Calculations on CsAgS (space group P63/mmc) with LDA yield a heat of formation of -0.75 eV atom⁻¹.
Calculations on ScAuS₂ (space group R-3m, #166) with HSE06 yield a heat of formation of -1.38 eV atom⁻¹.
Calculations on BaRhAl₆ (space group P4/mmm, #123) with PBEsol yield a heat of formation of -0.41 eV atom⁻¹.
Calculations on BaLaF5 (space group C2/c) with PET-MAD-S 1.6 (machine-learned potential) yield a heat of formation of -4.39 eV atom⁻¹.
Calculations on RbLi5O6 (space group Imm2) with PBEsol yield a heat of formation of -1.29 eV atom⁻¹.
Calculations on MgZn₅S₂Se₂Te₂ (space group C2, #5) with optB88-vdW (remark: doubtful: it includes the strain energy of another functional's geometry) yield a heat of formation of -0.78 eV atom⁻¹.
With PET-MAD-S 1.6 (machine-learned potential), we obtain for BaLa₂Cu (space group P4mm, #99) a heat of formation of 0.02 eV atom⁻¹.
With r2SCAN+D3(BJ), we obtain for V3S2 (space group I4/mmm) a heat of formation of -0.88 eV atom⁻¹.
Calculations on tetradymite (Bi₂Te₂S) with vdW-DF-C09 yield a heat of formation of -0.40 eV atom⁻¹.
Calculations on La₃GaC (space group Pm-3m, #221) with PET-OMat-S (machine-learned potential) yield a heat of formation of -0.29 eV atom⁻¹.
Calculations on Zr₄PbGe (space group Imma, #74) with PBEsol yield a heat of formation of -0.47 eV atom⁻¹.
With r2SCAN, we obtain for Pb₂Ge₃SeTe₄ (space group Imm2, #44) a heat of formation of -0.20 eV atom⁻¹.
Calculations on GaGeSi₆ (space group R3, #146) with vdW-DF (remark: doubtful: it includes the strain energy of another functional's geometry) yield a heat of formation of 0.27 eV atom⁻¹.
Calculations on CdZrPbO₅ (space group P-1, #2) with BLYP (remark: doubtful: it includes the strain energy of another functional's geometry) yield a heat of formation of -1.87 eV atom⁻¹.
With PBEsol, we obtain for ordered Cd₀.₅Zn₀.₅Se₀.₂₅Te₀.₇₅ (space group Pmm2, #25) a heat of formation of -0.43 eV atom⁻¹.
Calculations on Ti₆Co₄CuAg (space group I4/mmm, #139) with rVV10 (remark: doubtful: it includes the strain energy of another functional's geometry) yield a heat of formation of -0.24 eV atom⁻¹.
Calculations on TiMoNiAu (space group P4mm, #99) with optB88-vdW yield a heat of formation of -0.17 eV atom⁻¹.
Calculations on ordered Mg₀.₅Hg₀.₂₅Zn₀.₂₅Te₀.₅Se₀.₅ (space group Pmm2, #25) with mBEEF yield a heat of formation of -0.80 eV atom⁻¹.
With r2SCAN, we obtain for In₂Ga₃AsBi₄ (space group R3m, #160) a heat of formation of -0.09 eV atom⁻¹.
With r2SCAN+SOC, we obtain for Hf2SnC (space group R3m) (remark: doubtful: it includes the strain energy of another functional's geometry) a heat of formation of -0.84 eV atom⁻¹.
Calculations on MgZrPdAg (space group F-43m, #216) with LDA yield a heat of formation of -0.44 eV atom⁻¹.
Calculations on ScPd₂Al₃ (space group P6/mmm, #191) with HSE06 yield a heat of formation of -0.90 eV atom⁻¹.
With PBEsol, we obtain for Ag₂CdGeS₄ (space group I-42m, #121) a heat of formation of -0.35 eV atom⁻¹.
Calculations on SrPtPdGa₂ (space group I-4m2, #119) with r2SCAN yield a heat of formation of -0.82 eV atom⁻¹.
Calculations on ordered Ca₀.₅Sr₀.₅Se₀.₅Te₀.₅ (space group R3m, #160) with HSE06 yield a heat of formation of -2.04 eV atom⁻¹.
With LAK, we obtain for CsTlBa₂Br₆ (space group R3, #146) (remark: doubtful: it includes the strain energy of another functional's geometry) a heat of formation of -2.24 eV atom⁻¹.
Calculations on HfIrSn (space group F-43m, #216) with LDA yield a heat of formation of -0.72 eV atom⁻¹.
With HSE06, we obtain for Na2In2S3Se (space group C2) a heat of formation of -0.99 eV atom⁻¹.
With MACE-MPA-0 (machine-learned potential), we obtain for Ba₂ScAuO₄ (space group P4/mmm, #123) a heat of formation of -2.61 eV atom⁻¹.
With PBEsol, we obtain for InGa₂PAs₂ (space group P3m1, #156) a heat of formation of -0.26 eV atom⁻¹.
With AM05, we obtain for defect chalcopyrite ZnGa₂Te₄ (remark: doubtful: it includes the strain energy of another functional's geometry) a heat of formation of -0.31 eV atom⁻¹.
With PET-MAD-S 1.6 (machine-learned potential), we obtain for TiNbRu₃Al (space group Amm2, #38) a heat of formation of -0.72 eV atom⁻¹.